[PBEsol on r²SCAN geometries] an extra Si atom in amorphous TaC, relaxed from the largest voids, mean over sites (remark: the same calculation in r2SCAN missed its lab check; a learned potential made the glass; the glass settled further at some sites; an estimate, as the glass settled further at some sites; single hops understate the barrier to diffusion): E_sol at the TS of the minimum-barrier hop (vs. bulk Si) = 1.21 eV
[r2SCAN meta-GGA] Zr atom dissolved interstitially in amorphous Ni₅₅W₄₅, relaxed from the largest voids, site-averaged (remark: not checked against measurements; a learned potential made the glass; other atoms move most in some hops): E_sol at the TS of the minimum-barrier hop (vs. bulk Zr) = 2.56 eV
[r2SCAN meta-GGA] Bi atom dissolved interstitially in amorphous TiB₂, relaxed from the largest voids, site-averaged (remark: this method missed its lab check; a learned potential made the glass; the glass settled further at some sites; an estimate, as the glass settled further at some sites; single hops understate the barrier to diffusion): E_sol at the TS of the minimum-barrier hop (vs. bulk Bi) = 7.71 eV
[PBEsol on r²SCAN geometries] P atom dissolved interstitially in amorphous Ta₃₆Si₁₄N₅₀, relaxed from the largest voids, site-averaged (remark: the same calculation in r2SCAN missed its lab check; a learned potential made the glass; the glass settled further at some sites; an estimate, as the glass settled further at some sites; single hops understate the barrier to diffusion): E_sol at the TS of the minimum-barrier hop (vs. bulk P) = 1.22 eV